Crystal; Space group; Theory; Result
Al2CaF4H2MnNa2O10P2; P-1; r2SCAN+U; "distance between the nearest hydrogen and oxygen atoms 0.98 Å; distance between the nearest phosphorus and oxygen atoms 1.53 Å; distance between the nearest aluminum and fluorine atoms 1.85 Å; distance between the nearest manganese and oxygen atoms 2.16 Å; distance between the nearest calcium and fluorine atoms 2.28 Å; distance between the nearest sodium and fluorine atoms 2.30 Å"
V2Co3Pt4; C2/m; r²SCAN; "distance between the nearest vanadium and cobalt atoms 2.54 Å; distance between the nearest cobalt and platinum atoms 2.60 Å"
Ag2HgI2Se; Cmc2_1; r2SCAN+rVV10; "distance between the nearest mercury and selenium atoms 2.49 Å; distance between the nearest silver and selenium atoms 2.67 Å; distance between the nearest silver and iodine atoms 2.79 Å"
Li4SrCu3F12; Im-3; r²SCAN; "distance between the nearest copper and fluorine atoms 1.90 Å; distance between the nearest lithium and fluorine atoms 1.99 Å; distance between the nearest strontium and fluorine atoms 2.64 Å"
C14H14ClNO2S; P-1; r2SCAN+rVV10; "distance between the nearest hydrogen and nitrogen atoms 1.02 Å; distance between the nearest carbon and hydrogen atoms 1.08 Å; first-neighbor distance r(C–C) 1.39 Å; distance between the nearest oxygen and sulfur atoms 1.43 Å; distance between the nearest carbon and chlorine atoms 1.73 Å"
Cl6Cu2Ga; P-1; r2SCAN+rVV10; "distance between the nearest copper and chlorine atoms 2.17 Å; distance between the nearest gallium and chlorine atoms 2.18 Å"
Ca3Y; R-3m; r²SCAN; "distance between the nearest calcium and yttrium atoms 3.77 Å; first-neighbor distance r(Ca–Ca) 3.82 Å"
AlCrO4; Cmmm; r2SCAN+U; "distance between the nearest chromium and oxygen atoms 1.81 Å; distance between the nearest aluminum and oxygen atoms 1.89 Å"
Au2BaGa2Hf; P-6m2; r²SCAN; "distance between the nearest gold and gallium atoms 2.59 Å; distance between the nearest hafnium and gallium atoms 2.93 Å; distance between the nearest barium and gold atoms 3.56 Å"
CuKP2S5; P2_1/c; r²SCAN; "distance between the nearest phosphorus and sulfur atoms 1.97 Å; distance between the nearest copper and sulfur atoms 2.26 Å; distance between the nearest potassium and sulfur atoms 3.30 Å"
Cu3Zn2Zr; P6_3/mmc; r²SCAN; "distance between the nearest copper and zinc atoms 2.48 Å; distance between the nearest zirconium and copper atoms 2.72 Å"
Se2Sn3Te; Immm; r2SCAN+rVV10; "distance between the nearest tin and selenium atoms 2.99 Å; distance between the nearest tin and tellurium atoms 3.06 Å"